DFT results

trigonal RbGaGeCl6 in P312 by r²SCAN -> average volume per atom 30.5 Å^3/atom
orthorhombic CsSnH in Ama2 by PET-MAD-S 1.6 (machine-learned potential) -> average volume per atom 34.4 Å^3/atom
tetragonal SrMgZnGa2 in I-4m2, +0.75% biaxial strain in the (110) plane by rev-vdW-DF2 -> density of states within about 0.2 eV of the Fermi energy 0.439 states/eV per atom, strain energy Es 0.670 meV/atom, mean in-plane stress (negative in compression) 0.691 GPa
monoclinic Sr2SbSnP in P21/m, on the lattice of Sr2SbSnAs by evGW@r²SCAN -> computed VBM–CBM gap 1.07 eV